Calculated properties

Calculations on an O atom (bonded to 1 Al at 1.77 Å and 2 In at 2.02 to 2.15 Å; 3.1 Å from the defect's centre; 2.0 Å into the amorphous InGaZnO4 from the interface) at an O vacancy with added S (charge 0; 1.6 Å into the amorphous InGaZnO4 from the interface) in a stack of all-amorphous Al2O3-on-InGaZnO4 stack with HSE06 ΔSCF (remark: atoms' shifts narrowly missed their lab check; one small model of the interface) yield an EB(O 1s, with defect) − EB(O 1s, same atom without defect) of 0.31 eV.

Calculations on the homogeneous gas-phase protolytic reaction between Mo(NH2)F5 and NH3 producing Mo(NH2)2F4 and HF with ωB97X-D3(BJ) yield an activation entropy ΔS‡ at 298 K and 1 bar for the singlet pathway from isolated reactants of -166.6 J/(mol K) and a ZPE(TS) − ΣZPE(isolated reactants) for the singlet path of 6.2 kJ/mol.

With r²SCAN+rVV10, we obtain for a Si atom (in C3H9Si; bonded to 3 C, and to O of the surface) of reacted SiMe3Cl (split into C3H9Si (on O) and Cl (on Pt)) on Pt(111) with one fcc-bound O atom per four top-layer Pt atoms (2×2 periodicity) (at a coverage of 0.94/nm²) (remark: other products may be lower) a minimum Si–C bond length of 1.85 Å, a longest Si–C bond of 1.86 Å, a distance from adsorbate Si to the bonded surface O atom of 1.72 Å and a vertical distance above the highest heavy atom of the adsorbate-free surface of 1.9 Å.

Calculations on an S atom (in C2H5S; bonded to C, and to 3 La of the surface) of reacted EtSH (split into C2H5S (on La) and H (on O)) on pristine (0001) facet of hexagonal-phase La2O3 (at a coverage of 0.83/nm²) with PBEsol ΔSCF on r²SCAN+rVV10 geometries (remark: its lab check passed, but had no case like this; other products may be lower; a little less sure, as it converged slowly) yield a S 2p3/2 core-level binding energy (CLBE, from the surface's pre-adsorption vacuum level, aligned to one measured peak) of 165.88 eV.

With RPBE//r²SCAN+rVV10, we obtain for the etch step SF4(g) → F (on 2 Zn) + SF3 (on 1 O) (SF4 breaking its S-F bond) on bare (10-10) surface of wurtzite ZnO (A_cell = 1.34 nm²) (remark: not checked against measurements; a barrierless path may exist; the path starts from an adduct; the saddle covers only a later part of the step; the saddle covers only part of the step) a reverse barrier of 0.06 eV.

With r²SCAN on HSE06 geometries, we obtain for the (Be(C) + C(i)) complex in C (Fd-3m, cubic) (charge -1, spin 1/2, about C1 symmetry, nucleus: C with 4 C at 1.49 to 1.56 Å, 2.17 Å from the atom with the most spin) (remark: this charge is never the stable one; in a test radical the isotropic part was over 25% off the all-electron value) an isotropic HFCC for ¹³C of 45.5 MHz and an axial component b of the carbon-13 hyperfine tensor (A∥ = a + 2b) of 4.27 MHz.

With binary-encounter-Bethe (BEB) theory on G0W0 levels//ωB97X-D3(BJ), we obtain for gaseous GaHCl2 (name: dichlorohydridogallium) (remark: not checked against measurements) an electron ionization (EI) cross-section peak energy of 71 eV.

With HSE06 ΔSCF on r²SCAN geometries, we obtain for Pd(Al) in wurtzite AlN (P63mc, hexagonal) (charge -3, atom: N with 3 Al at 1.79 to 1.80 Å and 1 Pd at 2.19 Å, 2.2 Å from the defect) (remark: such values missed their lab check) a N 1s core-level shift (CLS) referenced to the ideal bulk crystal of -2.64 eV.